At the VASP (PBE) level, Zn in GaN shows a level above the valence edge of 0.2898 eV, a barrier to hole capture of 0.208 eV, a log10 of the hole capture coefficient of -6.48 cm³/s and a DLTS peak temperature of 142 K.